| crystal | space group | system | theory | result |
|---|---|---|---|---|
| TiRhAg2 | No. 139 | - | PBEsol+DMFT | highest long-lived on-site d-electron moment in the paramagnetic (PM) phase 0.178 Bohr magnetons; maximum short-time (τ = 0) d-shell moment 1.619 Bohr magnetons; m*/m_band 1.194 |
| Ba2CuO3 | No. 71 | -1.5% biaxial strain in the (001) plane | PBEsol+DMFT | highest long-lived on-site d-electron moment in the paramagnetic (PM) phase 0.056 Bohr magnetons; maximum short-time (τ = 0) d-shell moment 0.696 Bohr magnetons; m*/m_band 1.225 |
| ZrVLi | No. 129 | at 2.5 GPa | PBEsol+DMFT | highest long-lived on-site d-electron moment in the paramagnetic (PM) phase 0.257 Bohr magnetons; maximum short-time (τ = 0) d-shell moment 1.907 Bohr magnetons; m*/m_band 1.157 |
| MgSc2Co2 | No. 71 | at 1.5 GPa | PBEsol+DMFT | highest long-lived on-site d-electron moment in the paramagnetic (PM) phase 0.124 Bohr magnetons; maximum short-time (τ = 0) d-shell moment 1.386 Bohr magnetons; m*/m_band 1.245 |
| HfZrTiO6 | P3m1 | - | PBEsol+DMFT | highest long-lived on-site d-electron moment in the paramagnetic (PM) phase 0.018 Bohr magnetons; maximum short-time (τ = 0) d-shell moment 1.140 Bohr magnetons |
| paramontroseite vanadium(IV) oxide | - | -1% biaxial strain in the (001) plane | PBEsol+DMFT | highest long-lived on-site d-electron moment in the paramagnetic (PM) phase 0.691 Bohr magnetons; maximum short-time (τ = 0) d-shell moment 1.588 Bohr magnetons; m*/m_band 2.063 |
| CsTiO6I | P312 | - | PBEsol+DMFT | highest long-lived on-site d-electron moment in the paramagnetic (PM) phase 0.029 Bohr magnetons; maximum short-time (τ = 0) d-shell moment 1.146 Bohr magnetons |
| Co6ZnGaPb4 | No. 191 | - | PBEsol+DMFT | highest long-lived on-site d-electron moment in the paramagnetic (PM) phase 0.580 Bohr magnetons; maximum short-time (τ = 0) d-shell moment 1.463 Bohr magnetons; m*/m_band 1.973 |